Calculated properties

Compound & Symmetry & Theory & Theoretical energy gap [eV] \\
\hline
BaHf(BO3)2 & R-3 & GW (G0W0 from r2SCAN) & 7.7 \\